Simulation summary

Calculations on WMn (Pm$\bar{3}$m) with r2SCAN yield a theoretical density of 14.29 g/cc, an energy relative to competing phases of 272 meV atom⁻¹, an E$_{coh}$ of 5.33 eV per atom and a DOS at the Fermi level of 0.88 per eV per atom.
Calculations on Gd$_3$RuO$_6$ (P2$_1$/c) with r2SCAN yield a theoretical density of 8.43 g/cc, an energy relative to competing phases of 152 meV atom⁻¹ and an E$_{coh}$ of 6.48 eV per atom.
Calculations on CuSnP (C2/m) with r²SCAN+rVV10 yield a theoretical density of 5.75 g/cc, an energy relative to competing phases of 100 meV atom⁻¹, an E$_{coh}$ of 3.71 eV per atom and a DOS at the Fermi level of 0.08 per eV per atom.
Calculations on CuVO$_2$ (R$\bar{3}$m) with r2SCAN yield a theoretical density of 5.60 g/cc, an energy relative to competing phases of 119 meV atom⁻¹ and an E$_{coh}$ of 5.42 eV per atom.
With r2SCAN, we obtain for Ta$_7$Si (Im$\bar{3}$m) a theoretical density of 15.52 g/cc, an energy relative to competing phases of 131 meV atom⁻¹, an E$_{coh}$ of 7.66 eV per atom and a DOS at the Fermi level of 0.66 per eV per atom.
With r2SCAN, we obtain for NbRuSn (F$\bar{4}$3m) a theoretical density of 8.76 g/cc, an E$_{coh}$ of 5.52 eV per atom and a DOS at the Fermi level of 1.518 per eV per atom.
With r2SCAN, we obtain for GdInO$_2$ (C2/c) a theoretical density of 7.43 g/cc, an energy relative to competing phases of 362 meV atom⁻¹ and an E$_{coh}$ of 5.38 eV per atom.
Calculations on Zr$_2$CrAg (P4/nmm) with r2SCAN yield a theoretical density of 7.42 g/cc, an energy relative to competing phases of 41 meV atom⁻¹, an E$_{coh}$ of 4.47 eV per atom and a DOS at the Fermi level of 0.66 per eV per atom.
Calculations on NiFe2O4 (C2/m) with r²SCAN+U yield a theoretical density of 5.38 g/cc and an energy relative to competing phases of 33 meV atom⁻¹. Measurements on NiFe2O4 (spinel, Fd-3m) find a density of 5.38 g/cm³ (X-ray density).
Calculations on Cu3GeO5 (P-1) with r2SCAN yield a theoretical density of 5.79 g/cc, an energy relative to competing phases of 50 meV atom⁻¹ and an E$_{coh}$ of 4.38 eV per atom.
Calculations on C14 NbFe$_2$ with r²SCAN+rVV10 yield a theoretical density of 8.34 g/cc, an energy relative to competing phases of 1 meV atom⁻¹, an E$_{coh}$ of 5.57 eV per atom and a DOS at the Fermi level of 0.90 per eV per atom.
Calculations on Ca$_3$FeRhO$_6$ (R$\bar{3}$c) with r²SCAN+U yield a theoretical density of 4.79 g/cc and an energy relative to competing phases of 10 meV atom⁻¹.
Calculations on Fe$_4$Be$_{21}$B$_3$ (R$\bar{3}$m) with r2SCAN yield a theoretical density of 3.43 g/cc, an energy relative to competing phases of 28 meV atom⁻¹ and a DOS at the Fermi level of 0.17 per eV per atom.
Calculations on GeReS$_3$ (P2$_1$/c) with vdW-DF-cx yield a theoretical density of 6.26 g/cc and an energy relative to competing phases of 66 meV atom⁻¹.
With r2SCAN, we obtain for LaSn3Si3 (P-3) a theoretical density of 5.63 g/cc, an E$_{coh}$ of 4.20 eV per atom and a DOS at the Fermi level of 0.364 per eV per atom.
With r2SCAN, we obtain for CaC$_2$As$_2$ (P$\bar{1}$) a theoretical density of 3.74 g/cc, an energy relative to competing phases of 72 meV atom⁻¹, an E$_{coh}$ of 5.07 eV per atom and a DOS at the Fermi level of 0.13 per eV per atom.